First-principles data

1. SrAg2PbBr6 [No. 148]: r2SCAN+rVV10 dNN(Ag–Br) 2.85 Å, dNN(Pb–Br) 3.01 Å, dNN(Sr–Br) 3.03 Å
2. BeB2H6 [No. 72]: r2SCAN+rVV10 Bader volume averaged over Be sites 1.7 Å3, Bader volume averaged over B sites 5.6 Å3, Bader volume averaged over H sites 10.2 Å3